Simulation summary

Calculations on ZrRhIn2 (Cmcm, no. 63) with r2SCAN yield an absorption of a small sphere in water (400 to 700 nm) of 15 μm²/μm³ and an absorption of a small sphere in water (700 to 1350 nm) of 3.8 μm²/μm³.

With r2SCAN, we obtain for Sr2MgIn3Sn4 (P-4m2, no. 115) a colour CIELAB (L*) of 82, a colour CIELAB (a*) of -2, a colour CIELAB (b*) of -1 and a colour CIELAB (C*) of 2.

With r2SCAN, we obtain for CaMgOS (Pca21, no. 29) a mean Bader basin volume (Ca) of 13.1 Å³, a mean Bader basin volume (Mg) of 5.4 Å³, a mean Bader basin volume (O) of 19.8 Å³ and a mean Bader basin volume (S) of 33.8 Å³.

With r2SCAN, we obtain for CaPt4Bi (F-43m, no. 216) a mean Bader basin volume (Ca) of 12.3 Å³, a mean Bader basin volume (Pt) of 19.6 Å³ and a mean Bader basin volume (Bi) of 21.9 Å³.

With r2SCAN, we obtain for YMnFeSi2 (I-4m2, no. 119) a log moment slope with log volume of 1.32 and a hydrostatic bulk modulus of 107 GPa.

Calculations on Zr6Rh5Cu (Immm, no. 71) with r2SCAN yield a mean Bader basin volume (Zr) of 13.8 Å³, a mean Bader basin volume (Rh) of 22.3 Å³ and a mean Bader basin volume (Cu) of 17.1 Å³.

Calculations on Zr5Fe2Pt (I4/mcm, no. 140) with r2SCAN yield a states at the Fermi level of 1.04 per eV per atom.

Calculations on Ra2NiWO6 (Fm-3m) with r2SCAN+U yield a calculated least direct gap of 3.66 eV and a calculated band gap with spin-orbit coupling of 3.45 eV.